Simulation summary

compound  symmetry  case  functional  remark  result
BN  F-43m  interstitial Al, charge +1, no free-carrier scattering, 1e20 defects/cm³  PBEsol (partly with r2SCAN force constants) + T-matrix and Boltzmann transport  the same calculation in r2SCAN missed its lab check on dopants that give free carriers; the defect's scattering is probably a little low; from a small supercell, whose images affect the defect strongly  phonon thermal conductivity degradation (T = 300 K) 75 %; excess thermal resistivity at room temperature 3.4 m K/kW
amorphous phase of In-Ga-Zn-O with 2:1:3 cation stoichiometry  -  In atom (with a share of the trapped electrons; neighbours O at 2.09, 2.22, 2.26, 2.45 and 2.47 Å; nearest metal Zn at 2.65 Å; 5.4 Å from the defect) at an O vacancy holding one H (charge -1; as H on metal; the missing O was bonded to 1 Ga and 3 Zn; nearest metals Ga at 1.8 Å, Zn at 1.9 Å, Zn at 2.5 Å, Zn at 2.9 Å and Zn at 3.3 Å)  LAK on r2SCAN geometries  such values missed their lab check, which had only other elements; a learned potential made the glass; it may ionize in a larger cell; metals trap two of the electrons, and in HSE06 such forms are almost never as stable as charge +1  C_Q (e²qQ/h) of ¹¹⁵In -392 MHz; ηQ 0.84
an O vacancy with added N near the interface of amorphous HfO2 on amorphous SiO2  -  1.2 Å into the amorphous HfO2 from interface 1  TASK  one site in one model; the passivant doesn't stay bonded at the defect; includes a wider rearrangement of the stack; an unsure charge correction; the same calculation in HSE06 missed its lab check  ε(+5/+2) − E_VBM, a-HfO2 1.00 eV
baddeleyite (zirconium(IV) oxide)  -  native oxygen interstitial next to a hafnium-on-zirconium substitution, charge +1, spin 1/2, about C1 symmetry, nucleus: O with 1 O at 1.37 Å, 2 Zr at 2.19 to 2.30 Å and 1 Hf at 2.36 Å, 1.37 Å from the atom with the most spin  PBEsol on HSE06 geometries  this charge is never the stable one  a_iso(¹⁷O) -9.62 MHz; anisotropic ¹⁷O hyperfine coupling constant b (A∥ = a + 2b) -29.9 MHz; ¹⁷O quadrupolar coupling constant CQ -14.3 MHz; integrated spin magnetization in the atom's Voronoi volume 0.163 electrons
amorphous SiO2 with 4.1 OH per nm²  -  band of the Si-O stretch of OH bonded to Si (mixed with the motion of the slab's own bonds; one mode per cell) at the reacting site before the step O-H* + O-Hf(OMe)3* → (O)2Hf(OMe)2* + MeOH (earlier: Hf(OMe)4 monomer binds at O-H and loses OMe as MeOH), 1.5 nm² cell  rev-vdW-DF2  such values missed their lab check in r2SCAN+rVV10; one small patch, and a learned potential made the glass  harmonic vibrational wavenumber ν̃ 932 1/cm
gaseous SiMe3(NH2)  -  name: aminotrimethylsilane  binary-encounter-Bethe (BEB) theory on G0W0 levels//ωB97X-D3(BJ)  not checked against measurements  total electron ionization cross section at 70 eV 16.0 Å²; total electron ionization cross section at 100 eV 15.4 Å²; total electron ionization cross section at 200 eV 12.0 Å²; total electron ionization cross section at 500 eV 6.89 Å²; total electron ionization cross section at 1000 eV 4.14 Å²
α-aluminum(III) oxide  -  osmium-on-aluminum substitution, charge +2, spin 3/2, about C3 symmetry, nucleus: Os with 6 O at 1.91 to 1.96 Å, part of the defect and with the most spin  r2SCAN on HSE06 geometries  transition-metal guests' couplings missed their lab check; the orbital term is left out, and may be large; the isotropic part lacks core polarization; in a test radical the isotropic part was over 25% off the all-electron value  ¹⁸⁹Os hyperfine anisotropy (A∥ − A_iso)/2 0.75 MHz
HCHO* → HCO* + H* on Ir(111) precovered with 7.8 CO/nm²  -  A = 1.03 nm²  rev-vdW-DF2  not checked against measurements; the layer rearranges into a higher form than its reference, and a lower one may exist  ΔE of reaction with adsorbates at infinite separation -0.56 eV
zinc-blende indium monophosphide  -  phosphorus monovacancy next to a nitrogen-on-phosphorus substitution, charge -1, C1 symmetry, local vibrational mode: the 3rd highest of 3  RPBE at r2SCAN's lattice  -  harmonic frequency calculated in the 64-atom host supercell with one k-point 383 1/cm
Ru(0001), with a quarter layer of O in hcp hollows (2×2)  -  band of the bend of CH bonded to two C and Pt (mixed with the C-C stretch of CH bonded to two C and Pt; the 3rd highest in wavenumber of 7 such; 2 modes per cell) at the reacting site after the step Pt(MeCp)Me3 → Pt(MeCp)Me2* + Me*, simulation cell of 1.0 nm²  r2SCAN+rVV10  such values missed their lab check in r2SCAN+rVV10; the product may have lower forms  intensity-weighted mean harmonic frequency 1057 1/cm
hydroxyl-terminated wurtzite ZnO(0001) with bridging OH at a surface density of 5.6 nm⁻²  -  surface O atom (bonded to H and Zn, and to Hf of the adsorbate; donating an H bond to O; 0.5 Å above the adsorbate-free surface's top heavy atom; one of 2 alike) beside intact adsorbed Hf(NMe2)4, adsorbed at an areal density of 0.92/nm²  r2SCAN on r2SCAN+rVV10 geometries  the slab has an unscreened polarization field; a bond of the surface opens  ground-state QTAIM charge of O -1.33 e; q_Bader(O) with the core hole (hole charge included) -1.03 e; highest minus lowest initial-state O 1s core-level shift (CLS) among like atoms 0.11 eV
AlN(000-1) covered with H  -  reaction AlCH3(g) + H* → AlH(CH3)* (insertion in a surface bond) at a surface N atom, θ(H) = 3/4 of atop sites, 1.00 nm² surface cell  r2SCAN+rVV10  -  TS bond length of the new Al-N bond 3.14 Å; TS bond length of the new Al-H bond 1.90 Å; saddle-point distance R(N···H) of the bond broken in the reaction 1.50 Å; TS imaginary frequency (lower bound) 1249 1/cm